Calculations on AgAl2S3Br in Cm with LDA (remark: doubtful: it includes the strain energy of another functional's geometry) yield a formation energy of -1.0 eV/atom.
Calculations on MoPt2-type Pt<sub>2</sub>W with GGA-PBEsol yield a formation energy of -0.4 eV/atom.
Calculations on tetragonal In<sub>4</sub>AuRh in P4/mmm with GGA-PBEsol yield a formation energy of -0.3 eV/atom.
With r²SCAN, we obtain for RbEuO2 in R-3m a formation energy of -2.6 eV/atom.
With GGA-PBEsol, we obtain for MgAs2 in I4122 a formation energy of -0.3 eV/atom.
With r²SCAN, we obtain for orthorhombic Ga<sub>2</sub>InAuLa in Imm2 a formation energy of -0.7 eV/atom.
With SG4, we obtain for monoclinic InAlK<sub>2</sub>Sb<sub>2</sub> in P2<sub>1</sub>/m (4 + 4 superlattice) (remark: doubtful: it includes the strain energy of another functional's geometry) a formation energy of -0.2 eV/atom.
With GGA-PBEsol, we obtain for PdPtNi2Ge2 in P4mm (1 + 1 superlattice) a formation energy of -0.5 eV/atom.
Calculations on PtSn4-type Sn<sub>4</sub>Ir with mBEEF yield a formation energy of -0.2 eV/atom.
With SCAN, we obtain for orthorhombic SrBaOTe in Pma2 (2 + 2 superlattice) (remark: doubtful: it includes the strain energy of another functional's geometry) a formation energy of -2.5 eV/atom.
With GGA-PBEsol, we obtain for tetragonal TiCo<sub>2</sub>Si<sub>2</sub> in I4/mmm a formation energy of -0.7 eV/atom.
With SevenNet-0 (machine-learned potential), we obtain for AlB2-type CrB2 in P6/mmm a formation energy of -0.4 eV/atom. As measured, it has a formation enthalpy of -130 kJ/mol (298 K).
Calculations on η-Sn<sub>4</sub>Au in Ccce with r²SCAN yield a formation energy of 0.0 eV/atom. As measured, Sn4Au (η, Aea2) has a formation enthalpy of -38.7 kJ/mol (273 K).
Calculations on HfNi2Si2 in I4/mmm with r²SCAN yield a formation energy of -0.8 eV/atom.
Calculations on rock-salt niobium(IV) carbide with GGA-PBEsol yield a formation energy of -0.6 eV/atom. In the lab, NbC (Fm-3m) shows a formation enthalpy of -140.6 kJ/mol (fcc, 298 K).
With GGA-PBEsol, we obtain for monoclinic PtCoHf<sub>2</sub> in P2<sub>1</sub>/m a formation energy of -0.8 eV/atom.